Calculations on ZnCdHg2Te4 (Cm) with optPBE-vdW (remark: doubtful: it includes the strain energy of another functional's geometry) yield an energy of mixing ΔE_mix (reference states: CdHgTe2 and ZnHgTe2, both in space group P3m1) of -0.872 meV per atom.